α-cristobalite SiO2 (101) with silanol number αOH = 4.9 nm⁻² (single silanols), C atom (in C9H24N3O3Zr; bonded to 3 H and N; one of 3 alike) of the adsorbed product of the step O-Zr(NEtMe)3* + O3 → O-Zr(NEtMe)2(NMeCHMe-OOOH)* (earlier: Zr(NEtMe)4 binds at O-H and loses NEtMe as HNEtMe), coverage 0.61 per nm²
functional: PBEsol ΔSCF on r2SCAN+rVV10 geometries
remark: not checked against measurements; the product may have lower forms
ΔEB C 1s relative to Zr(NEtMe)4 in the gas phase, C with 3 H and N neighbours, averaged over 4 atoms: -0.08 eV

Si(111), with one H on each top Si atom, C atom (in C2H2F3O2; bonded to 3 F and C) of reacted CF3COOH (turned into C2H2F3O2 (with H from the slab, on Si)), coverage 0.87 per nm²
functional: HSE06 ΔSCF on r2SCAN+rVV10 geometries
remark: not checked against measurements; other products may be lower
C 1s BE shift (reference: C attached to C and 3 F in CF3COOH vapor): -2.14 eV

AlN(0001) surface with three F atoms per four surface Al atoms, C atom (bonded to 3 H and N; C-N 1.45 Å; one of 6 alike) of intact adsorbed Hf(NMe2)4, coverage 1.00 per nm²
functional: PBEsol ΔSCF on r2SCAN+rVV10 geometries
remark: not checked against measurements; the slab has an unscreened polarization field; partly dissociated, with a bond stretched by over 18%; a bond of the surface opens
C 1s CLS referenced to C bonded to 3 H and N in free Hf(NMe2)4, average of 8 like atoms: 0.40 eV

4H-SiC (space group P6_3mc, No. 186), Mg-C pair (Mg_Si–C_i), 4H polytype, charge -2, on the Si site with 4 C at 1.88 to 1.89 Å and the C site with 4 Si at 1.88 to 1.90 Å, atom: C with 1 C at 1.34 Å, 2 Si at 1.77 to 1.85 Å and 1 Mg at 2.17 Å, part of the defect
functional: PBEsol ΔSCF on r2SCAN geometries
remark: such values missed their lab check
C 1s core-level binding energy shift relative to the average over C sites in the perfect crystal: -1.24 eV

clean rutile TiO2(110), C atom (in C2H5; bonded to 2 H and C, and to Ti of the surface) of the adsorbed product of the step ZnEt2 → ZnEt* + Et*, coverage 0.87 per nm²
functional: PBEsol ΔSCF on r2SCAN+rVV10 geometries
remark: not checked against measurements; the product may have lower forms
C 1s binding energy shift vs. C bonded to 3 H and C in gas-phase DEZ: -1.67 eV

amorphous Al2O3 surface at a coverage of 7.2 OH per nm², C atom (bonded to 3 H and C; one of 2 alike) of intact adsorbed Hf(MeCp)2Me(OMe), coverage 0.45 per nm²
functional: HSE06 ΔSCF on r2SCAN+rVV10 geometries
remark: not checked against measurements; one small patch, and a learned potential made the glass; the surface is metastable, as it has a lower form; a bond of the surface opens
core-level C 1s binding-energy shift (relative to C bonded to 3 H and C in gaseous Hf(MeCp)2Me(OMe)): -0.46 eV

pristine In0.5Ga0.5As(110), C atom (bonded to 3 H and N; one of 2 alike) of intact adsorbed SiMe3(NMe2), coverage 0.69 per nm²
functional: HSE06 ΔSCF on r2SCAN+rVV10 geometries
remark: not checked against measurements; the alloy is an ordered stand-in
ΔBE(C 1s) vs. C bonded to 3 H and 1 N in Me3SiNMe2(g): -0.62 eV

amorphous InGaZnO4 with 6.9 OH per nm², C atom (bonded to 3 H and N; one of 8 alike) of intact adsorbed Ti(NMe2)4, coverage 0.86 per nm²
functional: r2SCAN ΔSCF on r2SCAN+rVV10 geometries
remark: not checked against measurements; one small patch, and a learned potential made the glass; the surface is metastable, as it has a lower form
core-level C 1s binding-energy shift relative to C bonded to 3 H and N in gaseous Ti(NMe2)4, a mean over 8 such atoms: -0.38 eV
initial-state part of the C 1s shift (relative to C bonded to 3 H and N in gaseous Ti(NMe2)4, a mean over 8 such atoms): 0.46 eV
final-state (screening) part of the C 1s shift (relative to C bonded to 3 H and N in gaseous Ti(NMe2)4, a mean over 8 such atoms): -0.84 eV